Computed values

Crystal  Case  Theory  Remark  Arrhenius activation energy for product desorption into the gas phase at 250 °C [eV]  log10 of the product desorption prefactor in s⁻¹ (250 °C)  log10 of the desorption rate constant of the gaseous product in s⁻¹ at 250 °C
amorphous WO3 with 4.1 OH per nm² (a model of tungsten's native oxide), carrying the product of O-H* + MoO2Cl2 → O-MoO2Cl* + HCl  reaction MoO2Cl* + H2 → MoHO2* + HCl, 1.46 nm² cell, gas at 10 Pa  transition-state theory on r²SCAN+rVV10  not checked against measurements; one patch of a glass that a learned potential made; the precursor's own reaction is doubtful  0.25  14.5  12.1